First-principles data

## GaSeS in P1, triclinic, neutral Ga vacancy (next to 2 S and 2 Se), relative to the pure elements, supercell of 36 atoms
r2SCAN results
E<sub>f</sub>: 2.76 eV